DFT results

C16H13IN2O (P-1)
functional: r2SCAN+rVV10
E_above_hull: 240 meV/atom
atomisation energy per atom: 5.11 eV atom⁻¹
volumetric mass density: 1.85 g/cm^3
ΔHf (incl. SOC): -0.032 eV atom⁻¹

Zn2Cu2Ni (Cmmm)
functional: r2SCAN
nickel electric field gradient (Vzz): 3.28 ×10²¹ V/m²
(Vxx − Vyy)/Vzz at the Ni site: 0.25
absolute value of the nuclear quadrupole coupling constant of nickel: 12.8 MHz
highest NQR transition frequency for Ni: 6.48 MHz
copper electric field gradient (Vzz): -1.64 ×10²¹ V/m²
(Vxx − Vyy)/Vzz at the Cu site: 0.50